Cs2CuInCl6 [I4/mmm] / HSEsol / calculated energy band gap 1.98 eV
BNO4 [Pbcm] / HSE06 / calculated energy band gap 5.25 eV
palladium(II) disulfate (PdS2O7) [I4/m] / HSE06 / calculated energy band gap 2.22 eV
BaYZrPdAu [Cmcm] / r2SCAN / calculated energy band gap 0.00 eV
Cs2RbFe2GaO6 [P21] / HSE06 / calculated energy band gap 4.51 eV
Ag2W6O19 [Cmc21] / HSE06 / calculated energy band gap 2.96 eV
PbSnTe2 [R-3m] / HSE06 / calculated energy band gap 0.66 eV
antiperovskite Ca3SnO / HSE06 / calculated energy band gap 0.37 eV
NaRh2NbO6 [R-3] / r2SCAN / calculated energy band gap 1.44 eV
alpha-sodium aluminate / r2SCAN / calculated energy band gap 5.90 eV
Y2BiNiO6 [P1] / r2SCAN+U+rVV10 / calculated energy band gap 1.35 eV
SrCoMoN3 [P21] / r2SCAN+rVV10 / calculated energy band gap 0.37 eV